Computed values

When TiNb3N6 (space group P21/m) is calculated with r2SCAN, the shear modulus is 116 GPa and the Young's modulus is 303 GPa.